| Crystal | Space group | Method | Calculated bandgap energy [eV] | experimental value |
|---|---|---|---|---|
| LiPu3Cl8 | R-3m | HSE06 | 0.00 | - |
| Au1 Cd1 Cs1 S2 | #67 | HSE06 | 3.08 | Au1 Cd1 Cs1 S2 (orthorhombic): band gap 3.06 eV |
| LiGeSe | R-3m | r2SCAN | 0.00 | - |
| FrLi2H3 | Cmcm | HSE06 | 4.25 | - |
| BiAlTeCl4 | I-4 | HSE06 | 2.83 | - |
| Mn3 Te4 | #12 | HSE06 | 0.00 | - |
| Cs2 Pa2 S7 Sr1 | #139 | HSE06 | 2.09 | - |
| beta-BaZr(PO4)2 | - | HSE06 | 5.68 | - |
| Nb1 Rh5 | #65 | HSE06 | 0.00 | - |
| O5 Pb2 U1 | #15 | r2SCAN | 1.84 | - |
| C4H8Cl2CoO2 | #15 | HSE06 | 4.50 | - |
| ordered Ba0.5Sr0.5BrF | #99 | HSE06 | 6.09 | - |
| Cu1 Ni1 Rh2 | #119 | r2SCAN | 0.00 | - |
| SnGe2Se2S | Cmc21 | HSE06 | 1.65 | - |
| Bi1 Cl4 Tl1 | #15 | HSE06 | 4.04 | - |
| PtCrGeO6 | P42nm | HSE06 | 1.55 | - |